Calculated properties

According to r2SCAN ΔSCF on r2SCAN+rVV10 geometries, a surface Al atom (bonded to 4 O and F, and to O of the adsorbate; 1.7 Å below the adsorbate-free surface's top heavy atom) beside intact adsorbed hexafluoroacetylacetone (enol) on amorphous Al2O3 with 7.2 F per nm² (coverage 0.90 per nm²) (remark: its lab check passed, but had no case like this; one small patch, and a learned potential made the glass; the surface is metastable, as it has a lower form) has an Al 2p3/2 binding energy shift relative to the substrate peak of 0.74 eV, an Al 2p3/2 CLS in the initial-state approximation, relative to the substrate peak of 0.65 eV and a screening component of the substrate-referenced aluminum 2p3/2 binding-energy shift of 0.09 eV.